DFT results

We ran harmonic transition-state theory on RPBE//rev-vdW-DF2 on the reaction Ru(dmbd)(CO)3* → Ru(CH3C(CH)C(CH2)CH3)(CO)3* + H* on Ru(0001) precovered with 7.5 NH per nm² (1.59 nm² cell, dmbd: 2,3-dimethylbutadiene) (remark: may be too fast, as any rise to the separated fragments isn't counted; the reactant is unbound in this method, so this means little) and found that its log10 k_fwd (s⁻¹) at 200 °C is 6.4, its log10 k_fwd (s⁻¹) at 300 °C is 7.7 and its log10 k_fwd (s⁻¹) at 400 °C is 8.7. We ran ωB97M-V//ωB97X-D3(BJ) on the gas-phase dissociation LaH(vinyl)2 → La(vinyl)2 + H (remark: not checked against measurements) and found that its bond dissociation energy (BDE) at 0 K is 3.07 eV. We ran rev-vdW-DF2 on SiH(CH3)2* → SiHCH3* + CH3* on Ir(111) (remark: this method missed its lab check; the path may rise further; only an estimate, as no saddle converged; a reactant or product has no intact minimum; further bonds break past the saddle) and found that its E_TS − E_IS, with the adsorbed reactant as initial state is 0.10 eV. When CFO* → CF* + O* on Mo(110) is calculated with optB88-vdW//rev-vdW-DF2 (remark: not checked against measurements), the energy of reaction with all species adsorbed separately is -1.59 eV.